Ca2IrGa7 (P-4m2) by DFT (r2SCAN) → unscreened plasma energy of free electrons 4.73 eV, least unscreened plasma energy over polarisations 2.67 eV, lowest plasmon 14.12 eV, sunlight absorbed by an opaque piece 39 %, daylight through a 10 nm film 15 %, width of hyperbolic range 0.00 eV
LaNi4CuGa2 (R-3m) by DFT (r2SCAN) → unscreened plasma energy of free electrons 4.41 eV, least unscreened plasma energy over polarisations 3.63 eV, lowest plasmon 13.49 eV, plasmonic quality −ε1/ε2 at 633 nm 0.45, sunlight absorbed by an opaque piece 35 %, daylight through a 10 nm film 27 %